compound, case, theory, remark, result
amorphous InGaZnO₄ quenched at 3 K/ps, "Ga atom (with a share of the trapped electrons; neighbours O at 1.84, 1.89 and 1.99 Å; nearest metal In at 2.81 Å; 1.64 Å from the defect) at an O vacancy (charge 0; the missing O was bonded to 2 In and 1 Ga; nearest metals Ga at 1.6 Å, In at 1.8 Å, In at 2.4 Å, Ga at 3.3 Å and Zn at 3.4 Å)", r²SCAN, not checked against measurements; a learned potential made the glass; with the core hole its sign may differ, initial-state Ga 1s binding energy relative to the average for gallium in the defect-free film 0.11 eV; defect-induced initial-state shift in the Ga 1s binding energy of the same atom 0.15 eV
amorphous SiO2 with 4.1 OH per nm², "reaction OH* + aniline → NHPh* + H2O (surface group's replacement), 1.45 nm² cell", r2SCAN+rVV10, not checked against measurements; one patch of a glass that a learned potential made, "adsorption energy prior to reaction, negative for binding -1.13 eV; E_rxn (separated products vs. separated reactants) 0.39 eV; reaction energy at the most stable site found, from separated reactants to separated products 0.16 eV; reaction energy to the adsorbed product state, referenced to the separated reactants, before desorption -0.11 eV; E_des of the gaseous product 0.51 eV"
an isolated pair of neutral Mg and Cs atoms, "lowest electronic state found, relative to the separate atoms", scalar-relativistic LDA, not checked against measurements, interaction potential at an internuclear distance of 3 Å 0.449 eV; interaction potential at an internuclear distance of 3.25 Å 0.101 eV; interaction potential at an internuclear distance of 3.5 Å -0.091 eV; interaction potential at an internuclear distance of 3.75 Å -0.184 eV
"(Li, Ti)-codoped w-GaN with Li on 12.5% and Ti on 25% of cation sites", "fully relaxed, single Ga₃₀Ti₁₂Li₆N₄₈ SQS", LDA, not checked against measurements; functionals disagree widely, k_t² 6.5 %
interstitial molecular N₂ in amorphous In-Ga-Zn-O with In:Ga:Zn of 1:1:4, "void-adjacent site where it sits as molecular N₂ in charge state 0, one N bonded to Zn at 2.44 Å and the other to no metal, EF at the CBM, relative to N₂ gas", HSE06, a learned potential made the glass; not checked against measurements; without dispersion; one site in one model, defect formation energy E^f[X^q] for q = 0 1.74 eV
SrTiO₃ crystallized in a perovskite lattice, "(001) film at +1% biaxial strain, space group Ima2, pseudocubic axes a ≤ b, single domain at 0 K and fixed strain", GGA-PBEsol, "the same calculation in r2SCAN+rVV10 missed its lab check; a very soft mode makes the permittivity uncertain normal to the film; the cell is polar, so this may be a frozen ferroelectric's response; omits the quantum motion that keeps real SrTiO3 non-polar", average total (electronic + ionic) dielectric constant 169; static relative permittivity along the film normal 248; static relative permittivity along the a axis 128; static dielectric constant along b 130; static dielectric constant along c 248
beta-ZrF₄ (100), "ligand transfer F* + AlH(CH3)2 → H* + AlF(CH3)2, which hands H to a top Zr atom (originally bonded to 6 F), 1.54 nm² slab cell", transition-state theory on rev-vdW-DF2//r2SCAN+rVV10, r2SCAN+rVV10 missed its lab check on barriers; a higher saddle may lie on the way; a lower path may exist; the products lie above the transition state, "log10 k (k in s⁻¹) at 150 °C, starting from the adsorbed state 5.8; log10 k (k in s⁻¹) at 250 °C, starting from the adsorbed state 7.1; log10 k (k in s⁻¹) at 350 °C, starting from the adsorbed state 7.9"
an O vacancy near the interface of amorphous HfO2 on monolayer WSe2, "2.0 Å into the amorphous HfO2 from interface 1, total charge +2, reaction: H in the O vacancy + H on a nearby anion → the vacancy + H2", HISS + transition-state theory with a kT/h prefactor, one path at one site in one model; an end point may not be fully relaxed; not checked against measurements, zero-point-corrected log10 of the reverse reaction rate in s⁻¹ at 125 °C 9.7; zero-point-corrected log10 of the reverse reaction rate in s⁻¹ at 400 °C 11.2